First-principles data

Task: estimate the r2SCAN+D3(BJ) result for β-PbO in Pbcm (at 1 GPa).
Answer: conduction-band effective mass 0.32 m_0

Q: What does MN12-SX give for tetragonal In₂SSe₂ in I4₁md (at a pressure of 2 GPa)?
A: The computed electronic band gap is 2.03 eV.

Task: estimate the TPSS result for β-boron trioxide in Cmc2₁ (remark: doubtful: it includes the strain energy of another functional's geometry).
Answer: energy relative to the P3121 phase 1.08 meV/atom

Q: What does DFT-PBEsol give for Ru2Ge in P-62m?
A: The elastic stiffness constant C33 is 358.7 GPa, the elastic stiffness constant C44 is 120.0 GPa, the Poisson's ratio (Voigt–Reuss–Hill average) is 0.345, the longitudinal sound velocity vl (polycrystalline) is 5.798 km/s, the aggregate shear-wave velocity VS is 2.818 km/s and the Debye characteristic temperature from elastic data is 390.4 K.

Task: estimate the DFT-PBEsol result for cubic Cu₄I₃Cl in P4̄3m.
Answer: cell volume per atom 24.3 Å³/atom

Task: estimate the DFT (r2SCAN) result for hexagonal Mg₄Pd₂GaAl in P6̄m2.
Answer: ΔEf -0.51 eV atom⁻¹

Q: What does hybrid DFT (HSE06) give for orthorhombic perovskite yttrium scandate (+1.5% uniaxial deformation along [100])?
A: The strong optical absorption onset E_onset at 10 μm⁻¹ is 6.595 eV, the reflectance at 589 nm is 11.24 %, the 589 nm refractive index is 2.009, the imaginary part of the refractive index at 589 nm is 0.000, the 193 nm refractive index is 2.723 and the imaginary part of the refractive index at 193 nm is 0.046.

Task: estimate the DFT (r2SCAN) result for hexagonal Hf₂Zr₂Al₃ in P6/mmm (+1% equibiaxial strain in (0001)).
Answer: density of electronic states g(E) within roughly 0.2 eV on either side of the Fermi level 0.448 states/eV per atom, energy difference ΔE with respect to the unstrained lattice 2.952 meV/atom and average in-plane stress (tensile positive) 2.469 GPa

Task: estimate the DFT-PBEsol result for orthorhombic Co₂Cu₃Al₄ in Pmmm.
Answer: density of electronic states g(E) within roughly 0.2 eV on either side of the Fermi level 0.763 states/eV per atom, degree of spin polarisation around EF -49.30 % and maximum atom-resolved spin moment 1.338 Bohr magnetons

Q: What does PET-OMAD-S (machine-learned potential) give for tetragonal Zr₄N₅ in I4/m (+1.6% equibiaxial strain in (001))?
A: The cell volume per atom is 13.0 Å³/atom.

Q: What does HISS+SOC give for rhombohedral In₂Ga₃AsSb₄ in R3m?
A: The computed minimum direct energy gap is 0.205 eV.

Task: estimate the DFT (LDA) result for NaCuSe in P63/mmc.
Answer: elastic stiffness constant C44 15.75 GPa, Poisson's ratio (Voigt–Reuss–Hill average) 0.281, longitudinal sound velocity vl (polycrystalline) 4.143 km/s, aggregate shear-wave velocity VS 2.286 km/s and Debye characteristic temperature from elastic data 285.3 K

Q: What does DFT-PBEsol give for hexagonal UZnGa in P6₃/mmc?
A: The ΔEf is -0.07 eV atom⁻¹.

Task: estimate the PBEsol+DMFT result for cubic Zr₄Rh₄SbAs₃ in P4̄3m (-1.5% uniaxial deformation along [001]).
Answer: largest lasting magnetic moment of any d shell in the paramagnetic regime 0.000 Bohr magnetons and instantaneous d-shell moment (maximum over sites) 1.185 Bohr magnetons

Q: What does DFT-PBEsol give for tetragonal Sr₂OPo in P4/nmm?
A: The computed electronic band gap is 1.68 eV.

Q: What does HISS give for tetragonal HfPdMn in I4mm?
A: The net magnetic moment μ is 0.00 μB per atom.

Task: estimate the mTASK result for monoclinic BaTa₂S₆ in C2/m.
Answer: computed electronic band gap 1.89 eV

Q: What does DFT-PBEsol give for monoclinic Ag₂Cu₃Al₅ in Cm?
A: The density of electronic states g(E) within roughly 0.2 eV on either side of the Fermi level is 0.228 states/eV per atom.

Task: estimate the DFT (r2SCAN) result for MoPt in Pmma.
Answer: computed electronic band gap 0.00 eV

Q: What does DFT (r2SCAN) give for rhombohedral YFe₂NiGa₄ in R3̄m?
A: The volumetric mass density is 7.087 g cm⁻³, the mean NN distance is 2.557 Å, the lattice constant a is 4.076 Å and the average distance from the Fe site to its 10 nearest neighbors is 2.644 Å.

Task: estimate the hybrid DFT (HSE06) result for YTaN2O in Fmmm (on the lattice of LaTaN2O) (remark: doubtful).
Answer: conduction-band effective mass 0.38 m_0

Q: What does G0W0+BSE give for NaLiWO4 in I-4?
A: The exciton binding energy (lowest direct state) is 3.271 eV, the energy of the lowest optically active exciton is 5.220 eV and the real part of the complex refractive index at 589 nm with excitonic effects is 1.642.

Task: estimate the DFT (r2SCAN) result for trigonal HfTaFe₄ in P3̄m1.
Answer: degree of spin polarisation around EF 17.86 %, Voigt–Reuss–Hill shear modulus 96.74 GPa, Young's modulus (Voigt–Reuss–Hill average) 243.8 GPa, elastic stiffness constant C11 314.7 GPa, elastic stiffness constant C12 106.4 GPa and elastic stiffness constant C13 89.13 GPa

Task: estimate the BLYP result for orthorhombic LaNi₄Co in Cmmm (remark: doubtful: it includes the strain energy of another functional's geometry).
Answer: ΔEf -0.23 eV atom⁻¹
In experiments on LaNi4Co (CaCu5 type, P6/mmm), the formation enthalpy is -147.3 kJ/mol (298 K).

Task: estimate the hybrid DFT (HSE06) result for tetragonal RhPdP in P4/nmm.
Answer: elastic stiffness constant C33 378.6 GPa, elastic stiffness constant C44 46.13 GPa, Poisson's ratio (Voigt–Reuss–Hill average) 0.340, longitudinal sound velocity vl (polycrystalline) 5.475 km/s, aggregate shear-wave velocity VS 2.696 km/s and Debye characteristic temperature from elastic data 372.5 K

Task: estimate the hybrid DFT (HSE06) result for orthorhombic BeHg₂Te₃ in Cmc2₁.
Answer: computed minimum direct energy gap 1.175 eV and median photon energy of the optical transitions 3.929 eV

Task: estimate the DFT-PBEsol result for tetragonal CaGa₂S₄ (calcium thiogallate) in I4/m (remark: without LO-TO splitting).
Answer: highest-frequency Γ mode without LO–TO splitting 392 1/cm

Q: What does MEAM (force field) give for MnFe5Ni6 in Cmmm?
A: The minimum optical phonon frequency ω_min at the Γ point (imaginary modes negative) is 103.9 1/cm.

Q: What does DFT-PBEsol give for tetragonal LuInH₄F₂ in I4/mmm?
A: The conduction-band effective mass is 0.32 m_0.

Q: What does hybrid DFT (HSE06) give for cubic Be₃HgTe₄ in P4̄3m?
A: The computed electronic band gap is 1.70 eV.

Task: estimate the GLLB-SC result for trigonal ZrSnS₂Se₂ in P3m1 (-2.4% equibiaxial strain in (0001)).
Answer: hole eff. mass (directional harmonic avg.) 0.363 m_0

Q: What does MS2 give for monoclinic Pb₂MgZnS₄ in Pm?
A: The hole eff. mass (directional harmonic avg.) is 0.947 m_0.